formula & symmetry & functional & theoretical widest band gap in the vicinity of the Fermi level [eV] & theoretical HOMO-LUMO gap [eV] \\
\hline
gallium indium nitride (Ga2InN3) & P3m1, #156 & r²SCAN & 0.805 & 0.805 \\
ordered LiTa0.5Nb0.5O3 & R3, #146 & PBEsol & 3.510 & 3.510 \\